Calculated properties

[DFT (PBEsol)] antiperovskite La₃InN: density of states within about 0.2 eV of the Fermi energy = 0.521 states/eV per atom